Calculated properties

orthorhombic Al1 Co1 Pt3 Ti3 (space group C222); r²SCAN; calculated E_gap: 0.00 eV